DFT results

monoclinic Y$_3$Zn$_2$Ga (C2/m)
functional: r2SCAN+SOC
cell volume per atom: 23 Å^3/atom

B1 TiC, lanthanum substitutional on titanium (La$_{\mathrm{Ti}}$), 1 in 16
functional: DFT-PBEsol
density of states within about 0.4 eV of the Fermi energy: 0.201 states/eV per atom

tetragonal ZrTa$_2$Si$_2$(100) (P4/mbm), 10.3 Å film
functional: DFT-PBEsol
work function Φ: 4.4 eV

trigonal RbAg$_3$Te$_2$ (P$\bar{3}$m1), neutral interstitial hydrogen (H$_{\mathrm{i}}$), 36-atom cell
functional: DFT-r2SCAN
cell spin magnetic moment: 1 μ_B
maximum site-projected spin moment: 0.196 μ_B

BaPbFeNbO6 (F-43m)
functional: MGGAC
remark: doubtful
direction-averaged hole mass m$_h$ (harmonic mean): 0.715 m₀

Sc3AsSe2 (C2/m)
functional: DFT-HSE06
density of states within about 0.4 eV of the Fermi energy: 0.392 states/eV per atom
isotropic shear modulus μ (Hill approximation): 53.51 GPa
Hill-averaged Young's modulus: 133.6 GPa
Hill-averaged Poisson ratio: 0.248
longitudinal sound velocity v$_l$ (polycrystalline): 5.638 km s⁻¹
polycrystalline shear wave velocity: 3.264 km s⁻¹

HfTa$_2$Nb$_2$, film, in (0001) orientation,, about 10 Å thick (on the ordered crystal's own axes)
functional: PBEsol+DMFT
largest local d moment surviving at long times in the paramagnet: 0.235 μ_B
maximum equal-time d-shell moment: 1.779 μ_B
m*/m$_{band}$: 1.070

TlSe-type In$_{0.5}$Ga$_{0.5}$Se
functional: DFT-PBEsol
heat of formation: -0.5 eV atom⁻¹

orthorhombic Zr$_4$SiC$_2$ (Cmcm)
functional: TM
density of states within about 0.4 eV of the Fermi energy: 0.491 states/eV per atom

HfSeTe (P21/m), sheet, 1 layer
functional: HSE06+D3(BJ)
remark: doubtful: this k-mesh is coarse for a metal
ionization potential (IP): 5.2 eV

hexagonal LuPtSn(10$\bar{1}$0) (P$\bar{6}$2m), 19.1 Å film
functional: vdW-DF2
remark: doubtful: it includes the strain energy of another functional's geometry
surface energy σ: 0.9 J m⁻²

1T'-TaTe$_2$, lanthanum substitutional on tantalum (La$_{\mathrm{Ta}}$) (site 2 of 2), 5.56% La
functional: HSE03
remark: doubtful: the cells may differ in a second way, such as a distortion that only some of them made, so their differences needn't come from the stated change
density of states within about 0.4 eV of the Fermi energy: 0.352 states/eV per atom

Sb6SeTe8, neutral Te vacancy (site 2 of 4) in a sheet, 30-atom cell, from the pure elements
functional: DFT-r2SCAN
defect formation energy: 1.2 eV

tetragonal Ti$_2$Ni (I4/mcm), neutral nickel vacancy defect (Vac$_{\mathrm{Ni}}$), 24-atom cell, Ni-rich
functional: DFT-PBEsol
defect formation energy: 2.2 eV

rhombohedral In$_3$GaPSb$_3$ (R3m)
functional: DFT (LDA)
density of states within about 0.4 eV of the Fermi energy: 0.073 states/eV per atom

TaNb2Mo3 (Cmmm), (010) surface, 4.6 Å film
functional: PET-OMat-S (machine-learned potential)
surface energy σ: 2.4 J m⁻²

Ti$_2$GaC MAX phase, selenium substitutional on carbon (Se$_{\mathrm{C}}$), 1 in 8
functional: r2SCAN+D3(BJ)-ATM
ΔE$_{sub}$: 2.2 eV

RhPd4Zn5 (P4/mmm), (101) surface, 11.9 Å film
functional: DFT-r2SCAN
surface energy σ: 1.8 J m⁻²

Y4AgZn (P4/mmm), (110) surface, 7.5 Å film
functional: DFT-HSE06
density of states within about 0.2 eV of the Fermi energy: 0.972 states/eV per atom

orthorhombic Ti$_4$N$_3$ (Cmmm), molybdenum substitutional on titanium (Mo$_{\mathrm{Ti}}$) (5-fold site), 1 in 16
functional: BEEF-vdW
remark: doubtful: it includes the strain energy of another functional's geometry
ΔE$_{sub}$: 2.4 eV

Ti2CrPt9 (P4/mmm)
functional: DFT-PBEsol
density of states within about 0.4 eV of the Fermi energy: 0.712 states/eV per atom
spin polarization near the Fermi level: 44.87 %
maximum site-projected spin moment: 3.090 μ_B

tetragonal Cs$_4$CrTe$_4$(110) (I$\bar{4}$2m), 10.6 Å film
functional: DFT-PBEsol
ionization potential (IP): 3.5 eV

TiNbSe4 (C2/m)
functional: GFN1-xTB (tight binding)
cell volume per atom: 21 Å^3/atom

orthorhombic Mg$_5$Sc$_6$Al (Cmmm)
functional: DFT-r2SCAN
density of states within about 0.4 eV of the Fermi energy: 0.886 states/eV per atom